Calculated properties

Task: estimate the DFT-PBEsol result for Ta2Mo2C3 (C2/m).
Answer: E_f -0.4 eV atom⁻¹

Q: What does DFT-PBEsol give for InAl6Sb7 (R3m)?
A: The E_f is -0.1 eV atom⁻¹.

Task: estimate the DFT-r2SCAN result for TiSn3S8 (P2/m) (remark: doubtful: it includes the strain energy of another functional's geometry).
Answer: E_f -0.7 eV atom⁻¹

Task: estimate the optPBE-vdW result for a nanosheet of SnSbTe3 (P2_1/m) (layer count 1) (remark: doubtful: it includes the strain energy of another functional's geometry).
Answer: E_f -0.1 eV atom⁻¹

Q: What does r²SCAN+rVV10 give for V4InGaC2 (P-6m2) (remark: doubtful: it includes the strain energy of another functional's geometry)?
A: The E_f is -0.5 eV atom⁻¹.

Q: What does MACE-MPA-0 (machine-learned potential) give for Mo2Cr (P-3m1)?
A: The E_f is 0.1 eV atom⁻¹.

Task: estimate the DFT-PBEsol result for thortveitite (scandium disilicate) (C2/m).
Answer: E_f -3.3 eV atom⁻¹

Task: estimate the DFT-PBEsol result for AgCu2MnSe4 (I-42m).
Answer: E_f -0.2 eV atom⁻¹